When hexagonal HfTiN$_{2}$ (#194) is calculated with DFT-PBEsol, the electronic density of states near the Fermi level (within about 0.4 eV) is 0.148 states/eV per atom.
We ran r2SCAN+rVV10 on ZnC (P63/mmc) and found that its electronic density of states near the Fermi level (within about 0.4 eV) is 0.137 states/eV per atom.
We ran r2SCAN+SOC on orthorhombic MoAlB$_{4}$ (#71) and found that its electronic density of states near the Fermi level (within about 0.4 eV) is 0.263 states/eV per atom.
When $\mathrm{Hf_{Zr}}$ (14-fold site) in hexagonal Zr$_{6}$TiBi$_{2}$ (#189) (5.56% Hf substitution) is calculated with DFT-r2SCAN, the electronic density of states near the Fermi level (within about 0.4 eV) is 0.745 states/eV per atom.
When neutral $\mathrm{Mg_{Pd}}$ (site 1 of 3) in tetragonal Ba$_{2}$MgPd$_{4}$In$_{3}$ (#115) (30 atoms/cell) is calculated with BEEF-vdW, the electronic density of states near the Fermi level (within about 0.4 eV) is 0.575 states/eV per atom.
When neutral $\mathrm{Va_{Ni}}$ in cubic MgScPdNi (#216) (32 atoms/cell) is calculated with r2SCAN+rVV10, the electronic density of states near the Fermi level (within about 0.4 eV) is 0.595 states/eV per atom.
We ran DFT-r2SCAN on neutral $\mathrm{Va_{Hf}}$ (14-fold site) in orthorhombic Hf$_{3}$Mo$_{2}$Pd (#65) (24 atoms/cell) and found that its electronic density of states near the Fermi level (within about 0.4 eV) is 0.870 states/eV per atom.
When Ge7Si3C6 (Cm) is calculated with DFT-PBEsol, the electronic density of states near the Fermi level (within about 0.4 eV) is 0.117 states/eV per atom.
We ran r2SCAN+SOC on neutral $\mathrm{Mo_{Ti}}$ in tetragonal TiTa$_{3}$Mo$_{4}$ (#123) (32 atoms/cell) and found that its electronic density of states near the Fermi level (within about 0.4 eV) is 0.884 states/eV per atom.
We ran DFT-PBEsol on Ge substituting for Si in CaFe2Si2 (I4/mmm) (1 in 10) and found that its electronic density of states near the Fermi level (within about 0.4 eV) is 0.875 states/eV per atom, its spin polarization around the Fermi energy is -40.23 %, its total spin moment m$_{s}$ of the cell is 7.212 Bohr magnetons and its maximum local spin moment is 0.880 Bohr magnetons.
We ran DFT-PBEsol on neutral $\mathrm{Va_{S}}$ in rhombohedral Sc$_{2}$CS (#166) (28 atoms/cell) and found that its electronic density of states near the Fermi level (within about 0.4 eV) is 0.219 states/eV per atom.
When $\mathrm{Sb_{Te}}$ (next to 3 Ti) in trigonal TiPtTe$_{4}$ (#164) (1/16 substitution) is calculated with rVV10 (remark: doubtful), the electronic density of states near the Fermi level (within about 0.4 eV) is 0.466 states/eV per atom.